## FrPdIO6 (P312)
r²SCAN shifted to the HSE06 gap results
threshold energy for direct absorption of 1 per micrometer: 3.32 eV
calculated onset energy in excess of the band gap Eg: 0.04 eV
threshold energy for direct absorption of 10 per micrometer: 3.58 eV
α_direct at λ = 589 nm: 0.00 per μm
ideal solar cell efficiency for a 0.5 μm thick absorber with direct absorption only: 2.1 %

## MnSbO2(PO4) (Pbcn)
r²SCAN+U shifted to the HSE06 gap results
threshold energy for direct absorption of 1 per micrometer: 4.13 eV
calculated onset energy in excess of the band gap Eg: 0.95 eV
threshold energy for direct absorption of 10 per micrometer: 5.55 eV
α_direct at λ = 589 nm: 0.00 per μm
ideal solar cell efficiency for a 0.5 μm thick absorber with direct absorption only: 0.3 %

## MgTeO3 (Pnma)
r²SCAN shifted to the HSE06 gap results
threshold energy for direct absorption of 1 per micrometer: 4.77 eV
calculated onset energy in excess of the band gap Eg: 0.11 eV
threshold energy for direct absorption of 10 per micrometer: 4.92 eV
α_direct at λ = 589 nm: 0.00 per μm
ideal solar cell efficiency for a 0.5 μm thick absorber with direct absorption only: 0.0 %

## C16H16N2O2Pd (P21/c)
r²SCAN+rVV10 shifted to the HSE06 gap results
threshold energy for direct absorption of 1 per micrometer: 3.07 eV
calculated onset energy in excess of the band gap Eg: 0.06 eV
threshold energy for direct absorption of 10 per micrometer: 3.15 eV
α_direct at λ = 589 nm: 0.00 per μm
ideal solar cell efficiency for a 0.5 μm thick absorber with direct absorption only: 3.7 %